{"compound": "Al0.75Sr0.25O1.38 glass", "method": "r2SCAN with HSE06's shift", "remark": "a learned potential made the glass", "calculated optical band gap (Tauc) [eV]": 5.34, "index of refraction at 633 nm": 1.668}